| crystal | symmetry | theory | result |
|---|---|---|---|
| RbKNaAs | P63mc | PET-MAD-S 1.6 (machine-learned potential) | modulus of rigidity (Hill average) 10.42 GPa; E$_{VRH}$ 25.29 GPa; single-crystal elastic constant C11 32.40 GPa; single-crystal elastic constant C12 8.33 GPa; single-crystal elastic constant C13 8.25 GPa; single-crystal elastic constant C33 20.76 GPa |
| CuAlSTe | Ama2, orthorhombic | MACE-MPA-0 (machine-learned potential) | modulus of rigidity (Hill average) 19.63 GPa; E$_{VRH}$ 52.41 GPa; largest normal-mode wavenumber at the simulation cell's Brillouin-zone center 374.4 cm-1; ΔE vs. I212121 order 27.91 meV/atom; VRH Poisson's ratio 0.335; longitudinal sound speed in the polycrystalline material 4.203 km/s |